DFT results

We ran MEAM (force field) on Co2 Cu1 in P2/m, no. 10 and found that its shear modulus (Hill average) is 79.01 GPa, its Young's modulus (Hill average) is 207.7 GPa, its Poisson's ratio (Hill average) is 0.314, its longitudinal speed of sound in a polycrystal is 5.775 km/s, its transverse speed of sound in a polycrystal is 3.005 km/s and its elastic Debye temperature is 443.8 K. When a neutral P vacancy in TiPN3 in Amm2 (30-atom cell) is calculated with r2SCAN meta-GGA, the net spin moment of the cell is 1 μB and the largest spin moment on one atom is 0.254 μB. When the (110) surface of Nb1 Ru2 Ti1 in P4/mmm, no. 123 (8.6 Å film) is calculated with r2SCAN meta-GGA (remark: doubtful), the density of states within about 0.2 eV of the Fermi level is 0.705 states/eV per atom. We ran DFT (PBE) on a (001) film of Pd (about 14 Å thick, with Cu for the outermost Pd) (remark: doubtful) and found that its density of states within about 0.2 eV of the Fermi level is 1.357 states/eV per atom and its largest spin moment on one atom is 0.357 μB. When the (110) surface of zinc-blende InP in F-43m (12.5 Å film) is calculated with PBE+D3(BJ), the surface energy is 0.83 J/m². In experiments on it, the surface energy is 0.86 J/m² (single crystal, (110) face, indentation bend fracture). When Zr2VZn3 in R-3m is calculated with PET-OMat-S (machine-learned potential), the transverse speed of sound in a polycrystal is 2.346 km/s and the elastic Debye temperature is 304.4 K. We ran PET-OMat-S (machine-learned potential) on C1 Ge4 Si3 Sn2 in Cm, no. 8 and found that its energy of formation is 0.25 eV per atom. We ran r2SCAN meta-GGA on the (110) surface of zincblende Si<sub>0.5</sub>Ge<sub>0.5</sub> (7.9 Å film, hydrogen-capped) and found that its electron affinity is 3.24 eV. When Bi2 Te3 in R-3m, no. 166 is calculated with PBE+rVV10L, the computed smallest direct gap is 0.273 eV. Experiment gives it a smallest direct gap of 0.18 eV. When the (0001) surface of Ge1 Si1 Ta1 in P3<sub>2</sub>12, no. 153 (11.2 Å film) is calculated with DFT (PBE), the work function is 4.27 eV. We ran DFT (PBEsol) on Cs5 O6 Rb1 in Imm2, no. 44 and found that its density is 4.717 g/cm³, its mean distance to the nearest neighbour is 2.192 Å, its lattice constant a is 6.301 Å, its lattice constant b is 12.81 Å, its lattice constant c is 7.381 Å and its mean distance from Cs to its 6 nearest neighbours is 2.961 Å. When Hg substituting for Al in Al in Fm-3m (1 in 27) is calculated with r2SCAN meta-GGA, the density of states within about 0.4 eV of the Fermi level is 0.355 states/eV per atom. When O substituting for F (O<sub>F</sub>) in F6 Fe1 Li3 in P-31m, no. 162 (16.7% O) is calculated with DFT-LDA, the lattice constant a is 4.740 Å, the lattice constant c is 4.675 Å, the mean distance from the doped site to its 4 nearest neighbours is 1.972 Å and the change in volume per atom is -1.727 %. When Ge1 Hf1 O8 Si1 Sn1 in C2, no. 5 is calculated with DFT (PBEsol), the density is 3.835 g/cm³, the mean distance to the nearest neighbour is 1.730 Å, the lattice constant a is 17.18 Å, the lattice constant b is 7.707 Å, the lattice constant c is 7.684 Å and the β of the conventional cell is 116.5 °. We ran PBEsol+U on a neutral O vacancy (V<sub>O</sub>) in Ni1 O1 in R-3m, no. 166 (28-atom cell) and found that its net spin moment of the cell is 0.000 μB and its largest spin moment on one atom is 1.644 μB. We ran PET-OMat-S (machine-learned potential) on Ag5 Cu1 Ga1 Sn1 in Amm2, no. 38 and found that its shear modulus (Hill average) is 14.10 GPa, its Young's modulus (Hill average) is 39.83 GPa, its highest zone-centre vibration of the computed cell is 158.6 cm⁻¹, its energy of mixing from Cu6GaSn and Ag6GaSn in the P-6m2 structure is 36.60 meV/atom, its Poisson's ratio (Hill average) is 0.412 and its longitudinal speed of sound in a polycrystal is 3.196 km/s.